1. trigonal TiO2 (titanium dioxide) (P3_221), fixed SnO2 cell: PBEsol electron effective mass 1.53 m_e [experiment: unstrained TiO2 (anatase, I41/amd): electron mass 1 m_e (smallest effective mass, slightly oxygen-deficient)]
2. quartz-type germanium dioxide: rigid-ion Morse (force field) energy difference ΔE with respect to the P6222 phase -0.40 meV atom⁻¹